First-principles data

Cm(OH)2F (space group P21/m) by r²SCAN -> electron effective mass along b 0.52 m_e, me* at 14° from the ab-plane normal 0.55 m_e, me* (14° from [100]) 0.60 m_e